Q: What does transition-state theory on r²SCAN+rVV10 give for the reaction AlHMe2 → C2H6Al* + H* (by C-H scission, on the surface's metal atoms; AlHMe2 = hydridodimethylaluminium) at a full inhibitor layer of aniline (bound by aniline → C6H6N* + ½ H2; 4.5 per nm²), less one molecule per cell, on bare TiN(100) surface (1.78 nm² cell, gas at 10 Pa) (remark: not checked against measurements; with estimated vibrations)?
A: The lg(A/s⁻¹) for the forward reaction of the adsorbed reactant, T = 250 °C is 13.2 and the common logarithm of the forward reaction rate coefficient (per second, from the adsorbed state) at 250 °C is -9.4.

Task: estimate the transition-state theory on r²SCAN+rVV10 result for the reaction Mo(NMe2)4 → Mo(NMe2)3* + NMe2* (Mo(NMe2)4 = tetrakis(dimethylamido)molybdenum) at a full inhibitor layer of butanethiol (bound by BuSH → C4H9S* + ½ H2; 6.1 per nm²) on clean W(110) surface (1.48 nm² cell, gas at 10 Pa) (remark: not checked against measurements; a surface atom is drawn up, over an unknown barrier; from a constrained structure, not a true saddle; with estimated vibrations).
Answer: lg(A/s⁻¹) for the forward reaction of the adsorbed reactant, T = 250 °C 8.6 and common logarithm of the forward reaction rate coefficient (per second, from the adsorbed state) at 250 °C -76.1

Task: estimate the transition-state theory on r²SCAN+rVV10 result for the reaction Ta(NtBu)(NMe2)3 → Ta(NtBu)(NMe2)2* + NMe2* (Ta(NtBu)(NMe2)3 = (tert-butylimido)tris(dimethylamido)tantalum) on clean Cu(111) surface (1.48 nm² cell, gas at 10 Pa) (remark: this method missed its lab check on sticking probabilities).
Answer: lg(A/s⁻¹) for the forward reaction of the adsorbed reactant, T = 250 °C 13.4 and common logarithm of the forward reaction rate coefficient (per second, from the adsorbed state) at 250 °C 7.4

Q: What does transition-state theory on r²SCAN+rVV10 give for the reaction O-[C10H23Si]* + HfCl4 → O-HfCl3* + [C10H23Si]Cl at a full inhibitor layer of (dimethylamino)dimethyl(octyl)silane (bound by SiMe2(nOct)(NMe2) + H* → SiC10H23* + C2H7N; 2.8 per nm²) on OH-terminated amorphous SiO2 (4.1 OH nm⁻²) (1.45 nm² cell, gas at 10 Pa) (remark: not checked against measurements; an unconfirmed saddle; one patch of a glass that a learned potential made; the slab has a lower form; with estimated vibrations)?
A: The lg(A/s⁻¹) for the forward reaction of the adsorbed reactant, T = 250 °C is 11.6 and the common logarithm of the forward reaction rate coefficient (per second, from the adsorbed state) at 250 °C is -9.1.

Task: estimate the transition-state theory on r²SCAN+rVV10 result for the reaction O-H* + Hf(NMe2)4 → O-Hf(NMe2)3* + HNMe2 (Hf(NMe2)4 = tetrakis(dimethylamido)hafnium) at a full inhibitor layer of imidazole (bound by imidazole + OH* → C3H3N2* + H2O; 3.3 per nm²), less one molecule per cell, on OH-terminated amorphous HfO2 (6.7 OH nm⁻²) (1.19 nm² cell, gas at 10 Pa) (remark: not checked against measurements; from a constrained structure, not a true saddle; one patch of a glass that a learned potential made; with estimated vibrations).
Answer: lg(A/s⁻¹) for the forward reaction of the adsorbed reactant, T = 250 °C 9.9 and common logarithm of the forward reaction rate coefficient (per second, from the adsorbed state) at 250 °C 9.5

Q: What does transition-state theory on r²SCAN+rVV10 give for the reaction Ru(tmm)(CO)3 → C7H5O3Ru* + H* (by C-H scission; Ru(tmm)(CO)3 = tricarbonyl(trimethylenemethane)ruthenium) at a full inhibitor layer of FC6H4NH2 (bound by FC6H4NH2 → C6H5NF* + ½ H2; 2.5 per nm²), less one molecule per cell, on clean Ru(0001) surface (1.57 nm² cell, gas at 10 Pa) (remark: not checked against measurements; from a constrained structure, not a true saddle; the rate leaves out the wait in a deeper state, so may be far too fast; the top may be a constrained point on the way into the layer; with estimated vibrations)?
A: The lg(A/s⁻¹) for the forward reaction of the adsorbed reactant, T = 250 °C is 12.7 and the common logarithm of the forward reaction rate coefficient (per second, from the adsorbed state) at 250 °C is 7.8.

Q: What does transition-state theory on r²SCAN+rVV10 give for the reaction Ru(cymene)(chd) → Ru(chd)* + cymene* (Ru(cymene)(chd) = (1,3-cyclohexadiene)(p-cymene)ruthenium) on clean Mo(110) surface (1.12 nm² cell, gas at 10 Pa) (remark: this method missed its lab check on sticking probabilities; a higher saddle may lie on the way; crowded by its periodic images; the adsorbed molecule has a nearly broken bond; with estimated vibrations)?
A: The lg(A/s⁻¹) for the forward reaction of the adsorbed reactant, T = 250 °C is 12.8 and the common logarithm of the forward reaction rate coefficient (per second, from the adsorbed state) at 250 °C is -12.0.

Q: What does transition-state theory on r²SCAN+rVV10 give for the reaction O-[C4H12NSi]* + MoO2(acac)2 → O-MoO(acac)2(O[C4H12NSi])* (MoO2(acac)2 = bis(acetylacetonato)dioxomolybdenum) at a full inhibitor layer of bis(dimethylamino)dimethylsilane (bound by SiMe2(NMe2)2 + H* → SiC4H12N* + C2H7N; 1.8 per nm²), less one molecule per cell, on OH-terminated amorphous Al2O3 (7.2 OH nm⁻²) (1.11 nm² cell, gas at 10 Pa) (remark: not checked against measurements; crowded by its periodic images; from a constrained structure, not a true saddle; one patch of a glass that a learned potential made; the slab has a lower form; with estimated vibrations)?
A: The lg(A/s⁻¹) for the forward reaction of the adsorbed reactant, T = 250 °C is 13.1.